Relaxed structures from a DFT study of the ligand transfer F* + AlCl2(CH3) → Cl* + AlFCl(CH3), which hands Cl to a top Hf atom (originally bonded to 6 F) on amorphous HfF4

They can include metastable forms and reference structures, such as a clean host or a free molecule. Learned potentials proposed many of the starting structures, and made any amorphous part.

A slab (AlCCl2F84H3Hf21), relaxed in r2SCAN+rVV10 with the first 41 atoms held:
112
Lattice="11.8 0 0 0 11.8 0 0 0 27.5" pbc="T T F"
F 5.717 9.584 6
F 1.492 7.548 6.907
F 9.397 2.659 7.144
F 1.214 11.111 7.293
F 5.964 4.958 7.647
F 2.848 3.16 7.697
F 9.274 11.02 7.718
F 5.382 11.571 7.737
F 3.58 6.214 7.822
F 3.494 8.928 7.803
Hf 5.394 9.531 7.841
F 5.854 7.575 8.051
F 11.416 1.073 8.326
F 5.754 2.096 8.572
F 0.294 3.442 8.555
F 7.288 9.639 8.612
F 8.407 6.707 8.658
Hf 2.073 7.484 8.687
Hf 10.201 2.698 8.822
F 10.072 4.825 8.817
F 11.653 7.276 8.796
F 3.118 0.094 8.944
F 1.584 5.478 9.087
Hf 5.205 5.897 9.073
Hf 1.021 11.507 9.11
F 1.482 9.423 9.271
Hf 2.189 3.504 9.42
Hf 8.826 10.73 9.517
Hf 5.036 0.693 9.615
F 9.318 0.978 9.594
F 9.474 8.8 9.646
Hf 9.971 6.732 9.745
F 4.931 10.3 9.732
F 11.016 10.793 9.744
F 8.427 3.249 9.844
F 3.878 7.447 9.807
F 1.375 1.622 9.867
F 7.02 11.754 9.894
F 3.743 4.77 10.005
F 3.712 2.307 10.123
F 6.196 4.356 10.172
F 6.233 6.874 10.555
F 10.855 2.761 10.87
F 1.625 7.325 10.862
F 10.918 5.331 10.995
F 1.734 11.215 11.118
F 6.034 1.946 11.169
F 1.299 3.785 11.301
F 8.692 6.661 11.344
F 11.055 7.764 11.25
F 7.414 8.962 11.421
F 4.177 0.209 11.493
Hf 7.35 3.432 11.546
F 9.03 11.055 11.593
F 8.402 1.667 12.044
F 11.306 0.379 12.106
F 9.15 4.102 12.191
F 6.882 5.224 12.407
Hf 7.029 7.356 12.422
Hf 11.34 3.979 12.484
F 2.255 9.196 12.469
Hf 0.762 7.726 12.66
F 0.676 5.678 12.813
F 11.531 9.532 12.847
Hf 2.887 11.093 12.777
F 5.112 7.053 12.93
F 4.611 9.997 12.858
Hf 9.695 0.486 13.113
F 2.394 1.296 13.071
F 10.512 2.368 13.45
F 4.051 4.421 13.371
F 6.811 3.012 13.508
F 2.552 6.933 13.509
F 4.67 1.604 13.723
F 1.117 3.344 13.75
F 10.803 7.234 13.661
F 8.316 6.919 13.933
F 6.756 8.876 13.857
F 6.468 11.608 13.857
F 9.458 10.459 14.042
F 10.501 4.823 14.133
F 1.329 10.979 14.099
Hf 3.048 2.85 14.356
F 8.343 1.173 14.627
Hf 4.035 6.237 14.732
F 0.935 8.478 14.669
F 3.695 11.115 14.746
F 10.978 0.264 14.759
F 4.336 8.415 14.928
Hf 11.407 10.041 14.924
Hf 5.479 10.076 14.877
Hf 6.354 1.673 14.966
F 5.869 5.781 15.031
F 2.774 4.634 15.336
Hf 9.855 6.443 15.375
F 4.871 2.98 15.567
F 8.518 4.819 15.636
F 10.172 8.554 15.581
F 2.482 1.84 15.825
F 5.666 0.17 16.088
F 11.549 6.149 16.124
F 7.28 2.693 16.395
F 6.354 9.505 16.436
F 3.65 6.64 16.524
F 0.186 10.357 16.673
Al 7.928 4.281 17.252
Cl 8.743 6.918 17.453
H 5.81 5.639 17.686
Cl 9.681 3.476 18.108
C 6.32 4.806 18.171
H 5.606 3.983 18.261
H 6.57 5.136 19.183

A slab (AlCCl2F84H3Hf21), relaxed in r2SCAN+rVV10 with the first 41 atoms held:
112
Lattice="11.8 0 0 0 11.8 0 0 0 27.5" pbc="T T F"
F 5.717 9.584 6
F 1.492 7.548 6.907
F 9.397 2.659 7.144
F 1.214 11.111 7.293
F 5.964 4.958 7.647
F 2.848 3.16 7.697
F 9.274 11.02 7.718
F 5.382 11.571 7.737
F 3.58 6.214 7.822
F 3.494 8.928 7.803
Hf 5.394 9.531 7.841
F 5.854 7.575 8.051
F 11.416 1.073 8.326
F 5.754 2.096 8.572
F 0.294 3.442 8.555
F 7.288 9.639 8.612
F 8.407 6.707 8.658
Hf 2.073 7.484 8.687
Hf 10.201 2.698 8.822
F 10.072 4.825 8.817
F 11.653 7.276 8.796
F 3.118 0.094 8.944
F 1.584 5.478 9.087
Hf 5.205 5.897 9.073
Hf 1.021 11.507 9.11
F 1.482 9.423 9.271
Hf 2.189 3.504 9.42
Hf 8.826 10.73 9.517
Hf 5.036 0.693 9.615
F 9.318 0.978 9.594
F 9.474 8.8 9.646
Hf 9.971 6.732 9.745
F 4.931 10.3 9.732
F 11.016 10.793 9.744
F 8.427 3.249 9.844
F 3.878 7.447 9.807
F 1.375 1.622 9.867
F 7.02 11.754 9.894
F 3.743 4.77 10.005
F 3.712 2.307 10.123
F 6.196 4.356 10.172
F 6.25 6.87 10.54
F 10.857 2.76 10.871
F 1.628 7.333 10.863
F 10.917 5.327 10.992
F 1.735 11.213 11.121
F 6.035 1.945 11.171
F 1.302 3.785 11.302
F 8.684 6.656 11.338
F 11.055 7.757 11.262
F 7.406 8.95 11.444
F 4.173 0.219 11.487
Hf 7.35 3.43 11.544
F 9.03 11.052 11.595
F 8.404 1.664 12.044
F 11.308 0.378 12.106
F 9.148 4.099 12.191
F 6.868 5.218 12.406
Hf 7.006 7.342 12.432
Hf 11.343 3.981 12.482
F 2.272 9.199 12.481
Hf 0.772 7.733 12.66
F 0.676 5.683 12.803
F 5.059 7.097 12.838
F 11.542 9.537 12.846
Hf 2.894 11.102 12.779
F 4.628 10.028 12.852
Hf 9.697 0.485 13.112
F 2.405 1.307 13.068
F 10.518 2.369 13.45
F 4.092 4.431 13.365
F 6.826 3.009 13.512
F 2.548 6.928 13.517
F 4.685 1.59 13.728
F 1.128 3.355 13.749
F 10.83 7.245 13.689
F 8.343 6.914 13.912
F 6.748 8.854 13.88
F 6.497 11.607 13.876
F 9.47 10.455 14.043
F 10.497 4.835 14.124
F 1.33 10.992 14.099
Hf 3.07 2.862 14.345
F 8.363 1.183 14.637
Hf 4.06 6.258 14.707
F 0.95 8.492 14.676
F 10.978 0.268 14.76
F 3.694 11.115 14.75
F 5.947 5.962 14.896
F 4.321 8.434 14.893
Hf 11.416 10.045 14.924
Hf 5.481 10.082 14.879
Hf 6.37 1.68 14.98
F 2.8 4.644 15.317
Hf 9.841 6.453 15.372
F 4.895 2.999 15.542
F 10.189 8.555 15.605
F 8.56 4.789 15.677
F 2.501 1.861 15.819
F 5.665 0.182 16.094
F 11.498 6.088 16.178
F 7.311 2.685 16.419
F 3.645 6.667 16.486
F 6.329 9.511 16.452
F 0.177 10.382 16.676
Al 7.91 4.299 17.29
Cl 8.691 6.927 17.433
H 10.271 3.53 17.856
Cl 5.988 4.88 17.925
C 9.331 3.632 18.406
H 9.088 2.647 18.814
H 9.526 4.294 19.251

A slab (AlCCl2F84H3Hf21), relaxed in r2SCAN+rVV10 with the first 41 atoms held:
112
Lattice="11.8 0 0 0 11.8 0 0 0 27.5" pbc="T T F"
F 5.717 9.584 6
F 1.492 7.548 6.907
F 9.397 2.659 7.144
F 1.214 11.111 7.293
F 5.964 4.958 7.647
F 2.848 3.16 7.697
F 9.274 11.02 7.718
F 5.382 11.571 7.737
F 3.58 6.214 7.822
F 3.494 8.928 7.803
Hf 5.394 9.531 7.841
F 5.854 7.575 8.051
F 11.416 1.073 8.326
F 5.754 2.096 8.572
F 0.294 3.442 8.555
F 7.288 9.639 8.612
F 8.407 6.707 8.658
Hf 2.073 7.484 8.687
Hf 10.201 2.698 8.822
F 10.072 4.825 8.817
F 11.653 7.276 8.796
F 3.118 0.094 8.944
F 1.584 5.478 9.087
Hf 5.205 5.897 9.073
Hf 1.021 11.507 9.11
F 1.482 9.423 9.271
Hf 2.189 3.504 9.42
Hf 8.826 10.73 9.517
Hf 5.036 0.693 9.615
F 9.318 0.978 9.594
F 9.474 8.8 9.646
Hf 9.971 6.732 9.745
F 4.931 10.3 9.732
F 11.016 10.793 9.744
F 8.427 3.249 9.844
F 3.878 7.447 9.807
F 1.375 1.622 9.867
F 7.02 11.754 9.894
F 3.743 4.77 10.005
F 3.712 2.307 10.123
F 6.196 4.356 10.172
F 6.246 6.867 10.548
F 10.858 2.764 10.874
F 1.638 7.347 10.853
F 10.902 5.326 10.991
F 1.731 11.206 11.123
F 6.024 1.933 11.161
F 11.062 7.76 11.25
F 1.293 3.802 11.297
F 8.692 6.653 11.35
F 7.412 8.944 11.446
F 4.164 0.227 11.471
Hf 7.337 3.414 11.562
F 9.028 11.059 11.597
F 8.403 1.664 12.028
F 11.291 0.401 12.124
F 9.139 4.093 12.212
F 6.867 5.195 12.428
Hf 7.016 7.33 12.426
Hf 11.345 3.982 12.477
F 2.298 9.217 12.485
Hf 0.786 7.761 12.638
F 0.647 5.714 12.795
F 11.547 9.548 12.824
F 4.669 10.072 12.846
Hf 2.906 11.129 12.783
F 5.089 7.009 12.876
F 2.361 1.336 12.996
Hf 9.677 0.501 13.125
F 4.02 4.405 13.316
F 10.512 2.394 13.461
F 6.741 2.927 13.504
F 2.541 6.923 13.47
F 1.113 3.37 13.742
F 10.804 7.294 13.663
F 4.585 1.386 13.818
F 8.313 6.828 13.936
F 6.746 8.8 13.882
F 9.481 10.457 14.035
F 1.277 11.059 14.036
F 6.594 11.51 13.958
F 10.512 4.905 14.123
Hf 3.066 2.815 14.323
F 8.375 1.252 14.629
Hf 4.011 6.213 14.697
F 0.952 8.51 14.651
F 10.947 0.292 14.789
F 3.567 10.906 14.772
F 4.322 8.351 14.855
Hf 5.446 10.031 14.886
Hf 11.431 10.082 14.907
Hf 6.361 1.593 15.047
F 5.856 5.835 15.047
F 2.787 4.594 15.318
Hf 9.898 6.512 15.334
F 4.882 3.008 15.459
F 10.197 8.595 15.628
F 2.449 1.834 15.793
F 5.484 0.04 16.037
Cl 8.821 4.417 16.294
F 11.498 6.298 16.277
F 3.499 6.669 16.448
F 6.283 9.383 16.444
F 0.24 10.381 16.648
F 7.002 2.121 16.725
F 8.522 7.108 16.776
H 5.656 4.824 17.599
Al 7.962 5.812 17.914
H 5.529 6.545 17.946
C 6.075 5.633 18.201
H 5.869 5.409 19.249
Cl 9.392 5.862 19.445

A slab (ClF83Hf21), relaxed in r2SCAN+rVV10 with the first 41 atoms held:
105
Lattice="11.8 0 0 0 11.8 0 0 0 27.5" pbc="T T F"
F 5.717 9.584 6
F 1.492 7.548 6.907
F 9.397 2.659 7.144
F 1.214 11.111 7.293
F 5.964 4.958 7.647
F 2.848 3.16 7.697
F 9.274 11.02 7.718
F 5.382 11.571 7.737
F 3.58 6.214 7.822
F 3.494 8.928 7.803
Hf 5.394 9.531 7.841
F 5.854 7.575 8.051
F 11.416 1.073 8.326
F 5.754 2.096 8.572
F 0.294 3.442 8.555
F 7.288 9.639 8.612
F 8.407 6.707 8.658
Hf 2.073 7.484 8.687
Hf 10.201 2.698 8.822
F 10.072 4.825 8.817
F 11.653 7.276 8.796
F 3.118 0.094 8.944
F 1.584 5.478 9.087
Hf 5.205 5.897 9.073
Hf 1.021 11.507 9.11
F 1.482 9.423 9.271
Hf 2.189 3.504 9.42
Hf 8.826 10.73 9.517
Hf 5.036 0.693 9.615
F 9.318 0.978 9.594
F 9.474 8.8 9.646
Hf 9.971 6.732 9.745
F 4.931 10.3 9.732
F 11.016 10.793 9.744
F 8.427 3.249 9.844
F 3.878 7.447 9.807
F 1.375 1.622 9.867
F 7.02 11.754 9.894
F 3.743 4.77 10.005
F 3.712 2.307 10.123
F 6.196 4.356 10.172
F 6.275 6.847 10.534
F 10.864 2.769 10.875
F 1.663 7.325 10.863
F 10.912 5.329 10.995
F 1.72 11.217 11.131
F 6.022 1.928 11.169
F 11.093 7.775 11.23
F 1.292 3.806 11.306
F 8.685 6.655 11.336
F 4.147 0.241 11.476
Hf 7.343 3.404 11.541
F 7.392 8.91 11.533
F 9.024 11.046 11.599
F 8.41 1.655 12.019
F 11.288 0.402 12.118
F 9.149 4.09 12.209
F 6.879 5.18 12.377
Hf 11.333 3.987 12.481
Hf 6.97 7.289 12.494
F 2.305 9.23 12.497
F 4.935 7.177 12.639
Hf 0.803 7.777 12.626
F 0.62 5.714 12.827
F 11.575 9.576 12.813
Hf 2.886 11.156 12.793
F 4.636 10.103 12.869
F 2.373 1.365 13.041
Hf 9.674 0.489 13.119
F 4.185 4.459 13.287
F 10.512 2.385 13.456
F 6.79 2.958 13.503
F 2.515 6.931 13.538
F 10.859 7.351 13.632
F 1.106 3.385 13.748
F 4.61 1.501 13.807
F 8.465 6.964 13.87
F 6.682 8.819 13.927
F 9.483 10.429 14.036
F 6.554 11.544 13.963
F 1.272 11.063 14.072
F 10.434 4.866 14.189
Hf 3.085 2.903 14.317
Hf 4.167 6.271 14.518
F 6.143 6.25 14.457
F 8.374 1.228 14.618
F 0.953 8.537 14.673
F 10.937 0.281 14.783
F 3.577 11.011 14.786
F 4.244 8.39 14.868
Hf 5.423 10.077 14.903
Hf 11.412 10.069 14.904
Hf 6.374 1.661 15.051
F 2.788 4.749 15.162
Hf 9.974 6.525 15.313
F 4.9 3.112 15.453
F 10.161 8.559 15.696
F 2.493 1.961 15.813
F 5.518 0.129 16.066
F 11.617 6.266 16.19
F 4.294 6.341 16.389
F 6.209 9.449 16.491
F 7.111 2.338 16.63
F 0.166 10.385 16.662
Cl 8.406 5.713 16.81
